Computed values

According to PBEsol, Rh/Rh(111), single adatom at an A-type step with alternating Rh and Mn edge atoms (remark: the same calculation in r2SCAN+rVV10 missed its lab check on metal adatoms; the added element's arrangement is assumed; one such structure, met by chance) has an adsorption energy from the free atom, once it has entered or rearranged the surface of -6.617 eV.
At the r2SCAN+rVV10 level, an individual Ru adatom on Cu(111) in the presence of 0.25 ML of coadsorbed N (remark: this method missed its lab check on metal adatoms; the added element's arrangement is assumed; one such structure, met by chance) shows an adsorption energy from the free atom, once it has entered or rearranged the surface of -7.159 eV.